Computed values

1. orthorhombic Ti₅Pt₃ [Cmmm, no. 65], neutral Pt vacancy defect (VPt) (next to 4 Pt and 8 Ti), 32-atom cell: r²SCAN average outward displacement of the defect's nearest neighbors -0.048 Å, largest displacement magnitude among host-lattice atoms 0.185 Å
2. rhombohedral ordered HfTa₂.₇₅Nb₀.₂₅C₃ [R3m, no. 160]: r²SCAN density of electronic states g(E) within roughly 0.4 eV on either side of the Fermi level 0.381 states/eV per atom